DFT results

Hg2Zn3S4Se (No. 160), (11-20)-oriented surface, t_film = 5.9 Å | GGA-PBE (remark: doubtful: it includes the strain energy of another functional's geometry) | surface energy σ 0.32 J m-2
HfZrNbN3 (No. 107), (110)-oriented surface, t_film = 6.7 Å | r²SCAN (remark: doubtful: it includes the strain energy of another functional's geometry) | surface energy σ 1.57 J m-2
NiCuAl2 (P4/mmm), (110) surface, 6.2 Å film | GGA-PBEsol (remark: doubtful: it includes the strain energy of another functional's geometry) | surface energy σ 1.54 J m-2
MgZn3S2Te2 (No. 156), (11-20)-oriented surface, t_film = 8.3 Å | GGA-PBE | surface energy σ 0.23 J m-2
CdSb2 (No. 33), (100)-oriented surface, t_film = 22.7 Å | GGA-PBE | surface energy σ 0.19 J m-2
MnFeCo2 (P4mm), (110) surface, 5.1 Å film | SevenNet-0 (machine-learned potential) | surface energy σ 2.05 J m-2
Ni2CuZn (No. 225), (110)-oriented surface, t_film = 4.0 Å | GGA-PBEsol (remark: doubtful: it includes the strain energy of another functional's geometry) | surface energy σ 1.93 J m-2
CaCl2 (Fm-3m), (110) surface, 11.7 Å film | GGA-PBEsol | surface energy σ 0.29 J m-2
Ti2RuCu (No. 123), (110)-oriented surface, t_film = 6.5 Å | GGA-PBEsol | surface energy σ 2.14 J m-2
ScSn3 (P63/mmc), (0001) surface, 11.3 Å film | GGA-PBEsol | surface energy σ 0.50 J m-2
TiCo (No. 221), (110)-oriented surface, t_film = 12.5 Å | MACE-MPA-0 (machine-learned potential) | surface energy σ 1.82 J m-2
ordered Ga0.2Al0.8As (No. 82), (100)-oriented surface, t_film = 13.5 Å | GGA-PBEsol | surface energy σ 1.28 J m-2
CuInO2 (R3m), (11-20) surface, 7.0 Å film | vdW-DF-cx | surface energy σ 0.98 J m-2
Mo3Ru3Co (No. 160), (11-20)-oriented surface, t_film = 6.7 Å | PET-OMat-S (machine-learned potential) | surface energy σ 2.44 J m-2
CoNiAl2 (No. 123), (110)-oriented surface, t_film = 6.0 Å | RPBE (remark: doubtful: it includes the strain energy of another functional's geometry) | surface energy σ 1.62 J m-2
Cd2Hg3ZnTe6 (No. 8), (010)-oriented surface, t_film = 13.5 Å | LDA | surface energy σ 0.28 J m-2
G-phase MnAl12, (001)-oriented surface, t_film = 11.1 Å | GGA-PBEsol | surface energy σ 1.33 J m-2
Zr2InC MAX phase, (10-10)-oriented surface, t_film = 8.7 Å | r²SCAN (remark: doubtful: it includes the strain energy of another functional's geometry) | surface energy σ 2.27 J m-2
NiCu6 (No. 12), (100)-oriented surface, t_film = 4.1 Å | r²SCAN | surface energy σ 1.76 J m-2
Cd3Se2Te (P63mc), (10-10) surface, 11.4 Å film | PET-MAD-S 1.6 (machine-learned potential) | surface energy σ 0.26 J m-2
ordered Hf0.5Ti0.5O2 (No. 119), (100)-oriented surface, t_film = 7.8 Å | LDA+U (remark: doubtful: it includes the strain energy of another functional's geometry) | surface energy σ 1.12 J m-2
dhcp cobalt, (0001)-oriented surface, t_film = 6.0 Å | GGA-PBEsol | surface energy σ 2.53 J m-2 [experimental value: Co (phase not stated): mean surface energy = 2.282 J/m² (high temperature, printed temperature unit doubtful)]
PdCuSn2 (Pnnm), (010) surface, 3.5 Å film | PET-OMat-S (machine-learned potential) | surface energy σ 0.73 J m-2
HfZrN (No. 31), (100)-oriented surface, t_film = 6.5 Å | GGA-PBEsol | surface energy σ 2.53 J m-2